[BEEF-vdW on rescaled rev-vdW-DF2 geometries] substitutional S at the Co site 3.0 Å below the Co/Si-terminated CoSi(100) surface, structural relaxation displaces sulfur from the site (remark: the same calculation in rev-vdW-DF2 missed its lab check on pure metals; the clean slab may be magnetic): substitution energy (S taken from gaseous H2S minus H2, Co returned to ferromagnetic solid Co) = 3.68 eV
[r²SCAN] beta-Ga2O3 in C2/m, Tc on Ga's site, on the Ga site with 6 O neighbours at a mean 2.00 Å, net spin 3 μB at charge +1 and 2 μB at charge 0 (remark: from an extrapolated curve; such barriers missed their lab check, and real ones can be far lower): classical capture barrier from the configuration-coordinate curves (electron capture at charge +1) = 0.12 eV, Marcus capture barrier (electron capture at charge +1) = 0.13 eV
[HSE06 on r2SCAN geometries] low-density amorphous structure of InGaZnO4 at 4.75 grams per cubic centimetre, In atom (bonded to 5 O; 3.33 Å from the defect) at interstitial H (charge -1; as a hydroxyl; nearest metals Ga at 2.5 Å, Zn at 2.5 Å, Ga at 2.9 Å, Zn at 2.9 Å and Zn at 3.2 Å) (remark: such values missed their lab check, which had only other elements; a learned potential made the glass; metals trap two of the electrons, and in HSE06 such forms are almost never as stable as charge +1; includes a lasting rearrangement of the glass): quadrupole coupling C_Q of ¹¹⁵In = 386 MHz
[r2SCAN+rVV10] HNiPr2 adsorbed on bare Cu(111), coverage 1.14 per nm², intact: deformation energy of the surface = 0.13 eV, deformation energy of the adsorbate = 0.20 eV, interaction energy of the deformed adsorbate and surface = -1.41 eV, nonlocal dispersion term of the adsorption energy = -0.60 eV
[scalar-relativistic MP2] isolated neutral P–Ba atom pair, lowest electronic state found, relative to the separated-atom limit (remark: not checked against measurements): interaction energy (1.8 Å apart) = 5.870 eV, interaction energy (2 Å apart) = 1.526 eV, interaction energy (2.2 Å apart) = -0.493 eV, interaction energy (2.4 Å apart) = -1.276 eV
[HSE] tetragonal barium titanate, substitutional gallium impurity at the titanium site (GaTi), chemical potentials referenced to the elemental phases (remark: the perfect host is probably unstable at 0 K; a hybrid suits this metal reservoir poorly; not checked against measurements): formation energy with Fermi level in mid gap = 5.12 eV, most stable charge with Fermi level in mid gap = -1 e, formation energy with Fermi level at valence band top (charge +1) = 6.03 eV, formation energy with Fermi level at valence band top (charge -1) = 6.81 eV
[r2SCAN+rVV10] polar orthorhombic (Pca21) Hf0.5Zr0.5O2 with Sr on 3.12% of the cation sites and compensating vacancies on 1.56% of the O sites, (001) film at -3% biaxial strain, one quasi-random Zr16Hf15SrO63 cell (remark: not checked against measurements): mean static permittivity (at fixed strain) = 21.3, static permittivity normal to the film (at fixed strain) = 24.3, mean optical permittivity = 4.87, static permittivity along the long axis a (at fixed strain) = 18.3, static permittivity along b (at fixed strain) = 21.2, static permittivity along the polar axis c (at fixed strain) = 24.3
[r2SCAN+rVV10] silicon (100) surface in the 2×1 reconstruction with one fluorine atom at each end of every dimer, etch step (*Ge)2(*GeF)SiF + HF(g) → (*Ge)(*GeF)SiF2 + *GeH (HF breaking the Si-Ge back bond; Ge in place of three of the site's Si neighbours), 1.18 nm² supercell (remark: this method missed its lab check on barriers): activation barrier (from the adsorbed state) = 1.44 eV, transition-state energy (relative to the separated reactants) = 1.03 eV, reverse barrier = 1.75 eV
[GGA-PBEsol] rutile-type TiO2 with 7 Ge substituted for Ti per 8 formula units, one quasi-random cell, stress-free, space group Immm, the ideal rutile cell's axes a ≤ b, single domain at 0 K and fixed strain (remark: the same calculation in r2SCAN+rVV10 missed its lab check; undoped rutile TiO2 comes out much too soft): lowest principal static permittivity = 14.6, middle principal static permittivity = 19.6, highest principal static permittivity = 25.0
[DFT-LDA] Sc-doped wurtzite AlN with Sc on 25% of cation sites, confined to alternate (0001) planes, relaxed lattice, Al36Sc12N48 simulation cell (remark: the same calculation in HSE06 missed its lab check): theoretical band gap (counting any defect levels) = 3.48 eV
[PBEsol ΔSCF on r2SCAN+rVV10 geometries] pristine Ru(0001), Cl atom (in ClGe; bonded to Ge) of reacted GeCl4 (split into ClGe (on Ru) and 3 × Cl (on Ru)), coverage = 0.99/nm2 (remark: not checked against measurements; other products may be lower; a charge-transfer final state, so the main line may lie higher): core-level Cl 2p3/2 binding-energy shift (relative to Cl bonded to Ge in gaseous GeCl4, after adding the adsorbate-free surface's work function) = -3.02 eV
[one-shot HSE06 on r2SCAN+rVV10 orbitals and geometries] Pca2_1 ZrO2 (011) slab in vacuum (8 cation layers), polar axis along c, 3 H2O adsorbed on each surface and 1 H⁺ transferred from the positive to the negative surface per 38 Å² cell (remark: not checked against measurements): surface energy (mean of both faces, relative to the crystal and free H2O at 0 K) = -0.07 J/m², energy relative to the bulk monoclinic (P21/c) phase and free H2O at 0 K = 42.6 meV per cation, energy of the crystal that it was cut from relative to the bulk monoclinic (P21/c) phase = 62.4 meV per cation
[B2GP-PLYP-D3(BJ)//ωB97X-D3(BJ)] InH(g) + e⁻ → In⁻(g) + H(g) (remark: not checked against measurements; an atom's spin-orbit lowering may be too small): thermochemical threshold energy at 0 K = 2.14 eV
[one-shot HSE06 on r2SCAN+rVV10 orbitals and geometries] freestanding rutile-type TiO2 (P42/mnm) nanosheet with (100) faces and a thickness of 6 cation layers, (2×2) surface cell of 54 Å², 3 HF adsorbed per side (remark: not checked against measurements): surface energy (mean of both faces, relative to the crystal and free HF at 0 K) = -0.30 J/m², energy change from the bare film (per HF taken up, negative if favorable) = -1.186 eV
[HSE06 on r2SCAN geometries] amorphous In-Ga-Zn oxide (In:Ga:Zn = 10:1:1), In atom (bonded to 6 O at 2.05 to 2.28 Å), defect-free, quenched sample 3 (remark: such values missed their lab check, which had only other elements; a learned potential made the glass): quadrupole coupling C_Q of ¹¹⁵In = -260 MHz
[ωB97M-V/SMD//B3LYP-D4 with no outer waters] aqueous [Fe(C3H11N2)(OH)(H2O)4]³⁺ ion, octahedral, sextet, ligand bound by 1 amine N, protonated at amine N; ligand, in any protonation state: 1,3-diaminopropane: Wiberg bond order from Fe to the ligand's amine N = 0.29, Wiberg bond order from Fe to hydroxide = 0.70, lowest Wiberg bond order from Fe to water = 0.15, highest Wiberg bond order from Fe to water = 0.22
[ωB97M-V//ωB97X-D3(BJ)] the gas-phase ion-pair formation e⁻ + GeMe3(tBu) → GeMe2(tBu)⁺ + CH3⁻ + e⁻ (remark: not checked against measurements): thermochemical threshold energy at 0 K = 9.48 eV
[HSE06-D3(BJ)//r2SCAN+rVV10] otherwise clean Si(001)-2×1, with one Sn atom in the nearest like top site that isn't bonded to the site, reaction Cl* + H* → HCl(g) (recombinative desorption) at neighbouring atoms of two dimers in one row (Si-Cl and Si-H), 2.36 nm² cell (remark: r2SCAN+rVV10 missed its lab check on barriers; a state with two lone dangling bonds may have a lower, spin-polarized form; the saddle may be that of another motion): activation barrier = 2.30 eV, reverse barrier (from the adsorbed products) = 0.10 eV, overall barrier (largest rise from any state to a later one, desorption included) = 2.64 eV
[r2SCAN with semicore states] amorphous In-Ga-Zn oxide (In:Ga:Zn = 4:2:3), O atom (bonded to 3 In and 1 Zn at 1.95 to 2.34 Å), defect-free, quenched sample 3 (remark: such values missed their lab check; a learned potential made the glass): quadrupole coupling C_Q of ¹⁷O = 2.75 MHz
[r2SCAN + harmonic transition-state theory] missing O atom near the interface of amorphous Al2O3 with amorphous InGaZn4O7, 6.4 Å into the amorphous InGaZn4O7 from interface 1, total charge +2, reaction: H in the O vacancy + H on a nearby anion → the vacancy + H2 (remark: one path at one site in one model; a doubtful saddle; no saddle lies above both ends; only H's modes are counted; no tunnelling; not checked against measurements): kinetic isotope effect on the forward rate, hydrogen over deuterium (at 125 °C) = 1.4, kinetic isotope effect on the forward rate, hydrogen over deuterium (at 400 °C) = 1.0
[r2SCAN+rVV10] In-substituted wurtzite Al0.75Sc0.25N (4.17% cation-site substitution), zero stress, one Al34Sc12In2N48 SQS supercell, coherent switching path through the planar layered-hexagonal structure (remark: not checked against measurements): switching barrier = 143.1 meV per formula unit, energy of the reversed state relative to the start, with the dopants left in place = 7.0 meV per formula unit, spontaneous polarization (half the charge switched along c) = 117.4 μC/cm²
[LAK on r2SCAN geometries] amorphous In-Ga oxide (In:Ga = 1:1), O atom (bonded to 1 In and 2 Ga at 1.82 to 2.28 Å), defect-free, quenched sample 4 (remark: such values missed their lab check; a learned potential made the glass): quadrupole coupling C_Q of ¹⁷O = 5.51 MHz
[r²SCAN] amorphous 2:3:1 indium-gallium-zinc oxide, Ga atom (neighbours O at 1.92, 1.97, 2.00, 2.00 and 2.05 Å; H at 1.78 Å; nearest metal In at 3.01 Å; 1.78 Å from the defect) at interstitial H (charge -1; as H on metal; nearest metals Ga at 1.8 Å, In at 2.0 Å, Ga at 2.8 Å, Ga at 3.0 Å and Ga at 3.2 Å) (remark: such values missed their lab check; a learned potential made the glass; usually not the lowest form at this charge): quadrupole coupling C_Q of ⁷¹Ga = -10.0 MHz, field-gradient asymmetry η = 0.39
[r2SCAN+rVV10] PhEt adsorbed on hydroxylated α-Al2O3(0001), with 15.3 bridging OH per nm², coverage 0.73 per nm², intact: deformation energy of the surface = 0.03 eV, deformation energy of the adsorbate = 0.04 eV, interaction energy of the deformed adsorbate and surface = -0.75 eV, nonlocal dispersion term of the adsorption energy = -0.44 eV